Computed values

Si3≡Si• center with its central Si replaced by P near the interface between HfSiO$_{4}$ and Si(001), 0.6 Å from the bottom HfSiO$_{4}$/Si(001) interface (interface 2), on the Si side
functional: DFT-r2SCAN
remark: one site in one model; not checked against measurements
passivation reaction energy (negative if exothermic) exchanging atoms with black P and Si (Fermi level at mid-gap of Si): -1.38 eV